Calculated properties

orthorhombic Tl<sub>3</sub>GaO<sub>4</sub>Cl<sub>4</sub> in Fmm2, #42; r2SCAN+D4; enthalpy of formation -1.1 eV per atom
rhombohedral MgGa<sub>2</sub>Te<sub>4</sub> in R-3m, #166; DFT (r2SCAN); conduction-band effective mass 0.10 mₑ
hexagonal IrAgZn<sub>4</sub>Si<sub>2</sub> in P-6m2, #187; DFT (LDA); atomic volume 15 A^3/atom
RuB2 in Pmmn, +2.25% shear strain between [001] and [100]; DFT-PBEsol; D(E) averaged from about 0.2 eV below to about 0.2 eV above E<sub>F</sub> 0.211 states/eV per atom; ΔE vs. the undeformed cell 1.369 meV/atom; shear stress 2.232 GPa
orthorhombic CaZr<sub>2</sub>TeO<sub>8</sub> in Cmmm, #65, -3% biaxial strain in the (001) plane; DFT (r2SCAN); softest optical mode frequency at q = 0 (negative if unstable) 17.27 1/cm
tetragonal WRu<sub>2</sub>Ni in P4/mmm, #123, +1% uniaxial strain along [001]; hybrid DFT (HSE06); calculated bandgap energy 0.0 eV
monoclinic ordered As<sub>2</sub>Se<sub>1.5</sub>Te<sub>1.5</sub> in Cm, #8, -1% biaxial strain in the (100) plane; M08-SO; calculated direct band gap 2.453 eV
orthorhombic InSnF<sub>5</sub> in Immm, #71; DFT (r2SCAN) (remark: without LO-TO splitting); highest optical phonon frequency at Γ 577 1/cm
rhombohedral Y<sub>2</sub>CS in R3m, #160; PET-OMAD-S (machine-learned potential); atomic volume 18 A^3/atom
orthorhombic Rb<sub>2</sub>CuBi in Cmcm, #63; hybrid DFT (HSE06); atomic volume 39 A^3/atom
tetragonal ZrTe in P4/nmm, #129, +2.4% biaxial strain in the (001) plane, other dimensions held; vdW-DF3-opt1 (remark: without LO-TO splitting); highest optical phonon frequency at Γ 186 1/cm
rhombohedral SrAu<sub>2</sub>Cd in R-3m, #166; SCAN; atomic volume 25 A^3/atom